{"compound": "slab model of the orthorhombic Pca21 HfO2 (110) surface (free-standing, 8 cation layers)", "system": "polar axis c, with 3 × (O added as a peroxide) on each face per 36 Å² cell", "method": "one-shot HSE06 on r²SCAN+rVV10 orbitals and geometries", "remark": "not checked against measurements; the k-mesh can miss a band edge", "ionisation energy (face with the higher vacuum level) [eV]": 8.05, "ionisation energy (face with the lower vacuum level) [eV]": 7.60, "electron affinity (face with the higher vacuum level) [eV]": 3.60, "electron affinity (face with the lower vacuum level) [eV]": 3.15, "computed band gap (counting any surface states) [eV]": 4.45}
{"compound": "slab model of the orthorhombic Pca21 ZrO2 (101) surface (free-standing, 5 cation layers)", "system": "polar axis c, bare, faces named by its polarization as cut", "method": "r²SCAN+rVV10", "remark": "not checked against measurements; the film left that phase as it relaxed, and what it became depends on the search; the k-mesh can miss a band edge", "ionisation energy (polarization's positive face) [eV]": 6.63, "ionisation energy (polarization's negative face) [eV]": 6.63, "electron affinity (polarization's positive face) [eV]": 2.53, "electron affinity (polarization's negative face) [eV]": 2.53, "computed band gap (counting any surface states) [eV]": 4.10}
{"compound": "unsupported 6-cation-layer Hf0.5Zr0.5O2 (001) slab cleaved from the tetragonal P42/nmc phase", "system": "indexed on a 3.6 × 3.6 × 5.2 Å cell, Hf and Zr in alternate planes, with 1 × (O replaced by NH) on each face per 26 Å² cell", "method": "HSE06 on r²SCAN+rVV10 geometries", "remark": "not checked against measurements; sensitive to the arrangement of H; the k-mesh can miss a band edge", "ionisation energy (mean of both faces) [eV]": 6.33, "electron affinity (mean of both faces) [eV]": 2.21, "computed band gap (counting any surface states) [eV]": 4.13}